First-principles data

Q: What does PBE0-D3(BJ)//ωB97X-D3(BJ) give for the gas-phase DEA reaction InH2Br + e⁻ → InH2 + Br⁻ (remark: not checked against measurements)?
A: The 0 K thermochemical threshold energy is 0.39 eV.

Task: estimate the ωB97M-V//ωB97X-D3(BJ) result for the gas-phase dissociative ionization e⁻ + HNEt2 → CH3CHNHCH2CH3 + H⁺ + 2 e⁻ (parent molecule: diethylamine).
Answer: 0 K thermochemical threshold energy 17.29 eV

Q: What does PBE0-D3(BJ)//ωB97X-D3(BJ) give for the gas-phase dissociative ionization e⁻ + HfCp(OH)3 → Hf(OH)3 + Cp⁺ + 2 e⁻ (remark: not checked against measurements)?
A: The 0 K thermochemical threshold energy is 12.27 eV.

Q: What does B2GP-PLYP-D3(BJ)//ωB97X-D3(BJ) give for the gas-phase EI fragmentation pathway TaOI + e⁻ → TaO + I⁺ + 2e⁻ (remark: not checked against measurements; includes a large, rough spin-orbit shift; a ground state's spin is unsure)?
A: The 0 K thermochemical threshold energy is 13.27 eV.

Q: What does PBE0-D3(BJ)//ωB97X-D3(BJ) give for the gas-phase dissociative ionization e⁻ + RuOCl4 → RuOCl3⁺ + Cl + 2 e⁻ (remark: not checked against measurements)?
A: The 0 K thermochemical threshold energy is 11.18 eV.

Q: What does PBE0-D3(BJ)//ωB97X-D3(BJ) give for the gas-phase dissociative ionization e⁻ + IrCp(C4H6) → Ir(C4H6) + Cp⁺ + 2 e⁻ (ligand: butadiene) (remark: not checked against measurements)?
A: The 0 K thermochemical threshold energy is 13.69 eV.

Task: estimate the B2GP-PLYP-D3(BJ)//ωB97X-D3(BJ) result for dissociative electron attachment to gas-phase AsCl2 yielding AsCl⁻ + Cl (remark: not checked against measurements).
Answer: 0 K thermochemical threshold energy 1.86 eV

Task: estimate the PBE0-D3(BJ)//ωB97X-D3(BJ) result for the gas-phase dissociative ionization e⁻ + AlH(vinyl) → AlH⁺ + C2H3 + 2 e⁻ (remark: not checked against measurements).
Answer: 0 K thermochemical threshold energy 10.54 eV

Q: What does PBE0-D3(BJ)//ωB97X-D3(BJ) give for the gas-phase ion-pair formation e⁻ + In(allyl)2 → In(allyl)⁺ + allyl⁻ + e⁻ (remark: not checked against measurements)?
A: The 0 K thermochemical threshold energy is 6.73 eV.

Task: estimate the B2GP-PLYP-D3(BJ)//ωB97X-D3(BJ) result for the dipolar dissociation (DD) channel e⁻ + GeClI3 → I⁻ + [GeClI2]⁺ + e⁻ (gas phase) (remark: not checked against measurements).
Answer: 0 K thermochemical threshold energy 7.26 eV

Task: estimate the r2SCAN-D4//ωB97X-D3(BJ) result for the gas-phase ion-pair formation e⁻ + GeCl2(NHMe2) → GeCl2⁻ + HNMe2⁺ + e⁻ (remark: not checked against measurements).
Answer: 0 K thermochemical threshold energy 7.60 eV

Task: estimate the B2GP-PLYP-D3(BJ)//ωB97X-D3(BJ) result for the gas-phase DEA reaction MoFCl2 + e⁻ → MoCl2 + F⁻ (remark: not checked against measurements).
Answer: 0 K thermochemical threshold energy 1.87 eV

Task: estimate the r2SCAN-D4//ωB97X-D3(BJ) result for the gas-phase dissociative electron attachment e⁻ + HfF4(OMe2) → HfF3(OMe2)⁻ + F (remark: not checked against measurements).
Answer: 0 K thermochemical threshold energy 6.53 eV

Q: What does CCSD(T)//ωB97X-D3(BJ) give for the gas-phase dissociative ionization e⁻ + Ir(CO)(NO) → Ir(CO) + NO⁺ + 2 e⁻ (remark: not checked against measurements; some of this molecule's thresholds have a large triples correction)?
A: The 0 K thermochemical threshold energy is 11.82 eV.

Q: What does r2SCAN-D4//ωB97X-D3(BJ) give for the gas-phase dissociative electron attachment e⁻ + Zr(OEt)4 → Zr(OEt)3⁻ + OEt (remark: not checked against measurements; a structure keeps a stray imaginary mode)?
A: The 0 K thermochemical threshold energy is 4.40 eV.

Task: estimate the ωB97M-V//ωB97X-D3(BJ) result for the gas-phase dissociative ionization e⁻ + BuPO3H2 → CH3CH2CH2CH2P(O)OH⁺ + OH + 2 e⁻ (parent molecule: butylphosphonic acid) (remark: not checked against measurements).
Answer: 0 K thermochemical threshold energy 12.14 eV

Q: What does ωB97M-V//ωB97X-D3(BJ) give for the gas-phase ion-pair formation e⁻ + Ta(SH)2 → Ta(SH)⁺ + SH⁻ + e⁻ (remark: not checked against measurements; a ground state's spin is unsure)?
A: The 0 K thermochemical threshold energy is 8.99 eV.

Task: estimate the B2GP-PLYP-D3(BJ)//ωB97X-D3(BJ) result for the gas-phase dissociative electron attachment e⁻ + SiCl3(dmae) → SiCl3 + dmae⁻ (dmae: 2-dimethylaminoethoxo) (remark: not checked against measurements).
Answer: 0 K thermochemical threshold energy 3.33 eV

Task: estimate the r2SCAN-D4//ωB97X-D3(BJ) result for dissociative electron attachment to gas-phase IrF yielding F⁻ and Ir (remark: not checked against measurements; includes a large, rough spin-orbit shift).
Answer: 0 K thermochemical threshold energy 1.03 eV

Task: estimate the r2SCAN-D4//ωB97X-D3(BJ) result for the reaction SeF3(g) + e⁻ → SeF2⁺(g) + F(g) + 2e⁻ (remark: not checked against measurements).
Answer: 0 K thermochemical threshold energy 12.69 eV

Task: estimate the CCSD(T)//ωB97X-D3(BJ) result for electron-impact ion-pair formation from gas-phase CoCl(CO) producing CoCl⁻ and CO⁺ (remark: not checked against measurements).
Answer: 0 K thermochemical threshold energy 14.44 eV

Task: estimate the CCSD(T)//ωB97X-D3(BJ) result for the reaction CClBrI2(g) + e⁻ → CBrI2⁺(g) + Cl(g) + 2e⁻.
Answer: 0 K thermochemical threshold energy 10.37 eV

Q: What does B2GP-PLYP-D3(BJ)//ωB97X-D3(BJ) give for dissociative electron attachment to gas-phase Ga(NCO) giving NCO⁻ and Ga (remark: not checked against measurements)?
A: The 0 K thermochemical threshold energy is 1.18 eV.

Q: What does CCSD(T)//ωB97X-D3(BJ) give for the gas-phase dissociative ionization e⁻ + HNEtMe → NHEt + CH3⁺ + 2 e⁻ (parent molecule: ethylmethylamine)?
A: The 0 K thermochemical threshold energy is 13.22 eV.

Task: estimate the r2SCAN-D4//ωB97X-D3(BJ) result for the gas-phase dissociative electron attachment e⁻ + MoCp2(OH) → MoCp(OH) + Cp⁻ (remark: not checked against measurements).
Answer: 0 K thermochemical threshold energy 1.40 eV

Q: What does ωB97M-V//ωB97X-D3(BJ) give for the gas-phase dissociative ionization e⁻ + nPr → C2H5⁺ + CH2 + 2 e⁻ (parent molecule: propyl radical) (remark: not checked against measurements)?
A: The 0 K thermochemical threshold energy is 12.19 eV.

Q: What does ωB97M-V//ωB97X-D3(BJ) give for the gas-phase dissociative electron attachment e⁻ + AlCl2(OEt) → AlCl(OEt)⁻ + Cl (remark: not checked against measurements)?
A: The 0 K thermochemical threshold energy is 3.04 eV.

Q: What does ωB97M-V//ωB97X-D3(BJ) give for the gas-phase ion-pair formation e⁻ + n-C3F7I → C2F5⁻ + CF2I⁺ + e⁻ (parent molecule: heptafluoro-1-iodopropane) (remark: not checked against measurements)?
A: The 0 K thermochemical threshold energy is 9.82 eV.

Q: What does CCSD(T)//ωB97X-D3(BJ) give for the gas-phase dissociative ionization e⁻ + Cu(vtms) → Cu + SiMe3(vinyl)⁺ + 2 e⁻ (vtms: vinyltrimethylsilane) (remark: not checked against measurements)?
A: The 0 K thermochemical threshold energy is 9.85 eV.

Q: What does B2GP-PLYP-D3(BJ)//ωB97X-D3(BJ) give for the gas-phase dissociative ionization e⁻ + tmeda → (CH3)2NCHCH2N(CH3)2⁺ + H + 2 e⁻ (parent molecule: tetramethylethylenediamine) (remark: this method's mean absolute error is over its lab check's limit)?
A: The 0 K thermochemical threshold energy is 8.76 eV.

Q: What does ωB97M-V//ωB97X-D3(BJ) give for the gas-phase dissociative ionization e⁻ + BMe(OMe) → BMe⁺ + OCH3 + 2 e⁻ (remark: not checked against measurements)?
A: The 0 K thermochemical threshold energy is 13.33 eV.

Q: What does ωB97M-V//ωB97X-D3(BJ) give for the dipolar dissociation (DD) channel e⁻ + CFBr → Br⁻ + [CF]⁺ + e⁻ (gas phase) (remark: not checked against measurements)?
A: The 0 K thermochemical threshold energy is 8.52 eV.